Within r2SCAN+U+rVV10, Tl6Fe3Cl14 (No. 1) is found to have a magnetic moment per atom of 0.17 μ_B/atom.
Within r2SCAN+rVV10, Rb6AuH3Cl2 (C2/m) is found to have a CBM effective mass of 0.63 m_0.
Within r2SCAN, CaZnSi (P63/mmc) is found to have a PDOS(EF) of calcium 3d orbitals per eV per atom of Ca of 0.20, a PDOS(EF) of zinc 3d orbitals per eV per atom of Zn of 0.003 and a PDOS(EF) of silicon 3p orbitals per eV per atom of Si of 0.071.
Y2RhPt3Si4 (No. 115) was studied in r2SCAN, where its ΔEf equals -1.19 eV/atom.
V6MnRu5 (Immm) was studied in r2SCAN, where its Mn local moment equals -2.24 Bohr magnetons.
RbFeBP2O8(OH) (No. 14) was studied in r2SCAN+U, where its magnetic moment per atom equals 0.00 μ_B/atom.
MgTiCu4Zn2 (P4/mmm) was studied in r2SCAN, where its perceptual lightness L* equals 74, its a* coordinate in CIELAB color space equals 4, its CIE b* equals -5 and its CIELAB chroma C* equals 7.
CsTlRuCl6 (No. 149) was studied in HSE06, where its calculated bandgap equals 1.32 eV.
Na3LaNd2Te6 (C2/m) was studied in r2SCAN+rVV10 shifted to the HSE06 gap, where its n∞ equals 2.62, its high-frequency dielectric constant equals 6.89, its RI at 589 nm equals 3.00, its static electronic birefringence equals 0.157, its refractive-index anisotropy at 589 nm equals 0.275 and its direct-transition absorption onset at α = 1 × 10⁴ cm⁻¹ equals 2.69 eV.
Within r2SCAN, CaRhBN (No. 129) is found to have a Vzz(B) of -2.30 ×10²¹ V/m², a quadrupole asymmetry parameter for boron of 0.00, a B quadrupolar coupling constant CQ (absolute value) of 2.26 MHz, a frequency of the uppermost B NQR line of 1.13 MHz, a Vzz(N) of -2.44 ×10²¹ V/m² and a quadrupole asymmetry parameter for nitrogen of 0.00.
Ba2Pd4BiAs3 (No. 115) was studied in r2SCAN, where its N(EF) equals 0.53 per eV per atom.
Within r2SCAN+rVV10, Au2AsTe (No. 8) is found to have a ΔEf of 0.04 eV/atom.